{"formula": "Mg2Cd4S3Se3", "sg": "Cm", "xc": "GGA-PBEsol", "polycrystalline transverse sound velocity [km s⁻¹]": 2.579, "Debye temperature derived from elastic moduli [K]": 313.4}
{"formula": "Cs2Li4BiSb", "sg": "Pmm2", "xc": "SevenNet-0 (machine-learned potential)", "polycrystalline transverse sound velocity [km s⁻¹]": 1.499, "Debye temperature derived from elastic moduli [K]": 155.0}
{"formula": "rhombohedral SrPd3PtAg", "sg": "R3m, #160", "xc": "PET-OMAD-S (machine-learned potential)", "polycrystalline transverse sound velocity [km s⁻¹]": 2.071, "Debye temperature derived from elastic moduli [K]": 264.5}
{"formula": "monoclinic LuScHf2Ge8", "sg": "Cm, #8", "xc": "SevenNet-0 (machine-learned potential)", "polycrystalline transverse sound velocity [km s⁻¹]": 1.878, "Debye temperature derived from elastic moduli [K]": 235.7}
{"formula": "triclinic AgCuIn2Se3S", "sg": "P1, #1", "xc": "MACE-MPA-0 (machine-learned potential)", "polycrystalline transverse sound velocity [km s⁻¹]": 1.683, "Debye temperature derived from elastic moduli [K]": 189.8}
{"formula": "CoAlCu", "sg": "I4mm", "xc": "GGA-PBEsol", "polycrystalline transverse sound velocity [km s⁻¹]": 3.358, "Debye temperature derived from elastic moduli [K]": 494.5}
{"formula": "Mg2Cd2SeTe3", "sg": "Fmm2", "xc": "GGA-PBEsol", "polycrystalline transverse sound velocity [km s⁻¹]": 1.663, "Debye temperature derived from elastic moduli [K]": 175.5}
{"formula": "rhombohedral ordered In0.875Al0.125P", "sg": "R3m, #160", "xc": "GGA-PBEsol", "polycrystalline transverse sound velocity [km s⁻¹]": 2.720, "Debye temperature derived from elastic moduli [K]": 310.1}
{"formula": "rhombohedral K3Ag3AsP", "sg": "R3m, #160", "xc": "PET-MAD-S 1.6 (machine-learned potential)", "polycrystalline transverse sound velocity [km s⁻¹]": 1.629, "Debye temperature derived from elastic moduli [K]": 180.7}
{"formula": "Cu2CdSiS2Te2", "sg": "C2", "xc": "BEEF-vdW", "polycrystalline transverse sound velocity [km s⁻¹]": 2.129, "Debye temperature derived from elastic moduli [K]": 244.6}
{"formula": "tetragonal FeCo2Sn4", "sg": "I4/mmm, #139", "xc": "GGA-PBEsol", "polycrystalline transverse sound velocity [km s⁻¹]": 1.877, "Debye temperature derived from elastic moduli [K]": 245.6}
{"formula": "orthorhombic ordered Cs2AgTa0.5Nb0.5Se4", "sg": "F222, #22", "xc": "PET-MAD-S 1.6 (machine-learned potential)", "polycrystalline transverse sound velocity [km s⁻¹]": 1.328, "Debye temperature derived from elastic moduli [K]": 133.6}
{"formula": "monoclinic Zn7S4TeSe2", "sg": "Cm, #8", "xc": "GGA-PBEsol", "polycrystalline transverse sound velocity [km s⁻¹]": 2.521, "Debye temperature derived from elastic moduli [K]": 303.2}
{"formula": "Ta2Ag3Pd", "sg": "Pm", "xc": "r²SCAN", "polycrystalline transverse sound velocity [km s⁻¹]": 2.109, "Debye temperature derived from elastic moduli [K]": 276.1}
{"formula": "Y2SbAs", "sg": "P4/mmm", "xc": "r²SCAN", "polycrystalline transverse sound velocity [km s⁻¹]": 2.881, "Debye temperature derived from elastic moduli [K]": 315.2}
{"formula": "Zr3Ru3Ir3Al2In", "sg": "Imm2", "xc": "MACE-MPA-0 (machine-learned potential)", "polycrystalline transverse sound velocity [km s⁻¹]": 2.700, "Debye temperature derived from elastic moduli [K]": 356.0}
{"formula": "monoclinic ordered Ga0.25Al0.75Sb", "sg": "Cm, #8", "xc": "GGA-PBEsol", "polycrystalline transverse sound velocity [km s⁻¹]": 2.513, "Debye temperature derived from elastic moduli [K]": 270.6}
{"formula": "tetragonal CaCoSn", "sg": "P4/nmm, #129", "xc": "HSE", "polycrystalline transverse sound velocity [km s⁻¹]": 2.443, "Debye temperature derived from elastic moduli [K]": 279.8}
{"formula": "Lu2CoNi3", "sg": "R-3m", "xc": "HSE", "polycrystalline transverse sound velocity [km s⁻¹]": 1.499, "Debye temperature derived from elastic moduli [K]": 203.8}
{"formula": "tetragonal ordered LiAlSi0.5Ge0.5", "sg": "P-4m2, #115", "xc": "GGA-PBEsol", "polycrystalline transverse sound velocity [km s⁻¹]": 4.410, "Debye temperature derived from elastic moduli [K]": 558.7}
{"formula": "trigonal MnFe2Hf3Sb6", "sg": "P-31m, #162", "xc": "SevenNet-0 (machine-learned potential)", "remark": "doubtful: it relaxed to a cell whose proportions differ from the given one's by over 8%", "polycrystalline transverse sound velocity [km s⁻¹]": 1.622, "Debye temperature derived from elastic moduli [K]": 193.2}
{"formula": "Ru4Al7In5", "sg": "Cm", "xc": "PET-OMAD-S (machine-learned potential)", "polycrystalline transverse sound velocity [km s⁻¹]": 3.043, "Debye temperature derived from elastic moduli [K]": 378.0}
{"formula": "Ti4Ni4In2BiSb", "sg": "I-4", "xc": "PET-OMat-S (machine-learned potential)", "polycrystalline transverse sound velocity [km s⁻¹]": 2.776, "Debye temperature derived from elastic moduli [K]": 352.5}
{"formula": "trigonal Pd9Mg2Zn", "sg": "P-3m1, #164", "xc": "PET-MAD-S 1.6 (machine-learned potential)", "polycrystalline transverse sound velocity [km s⁻¹]": 1.950, "Debye temperature derived from elastic moduli [K]": 265.9}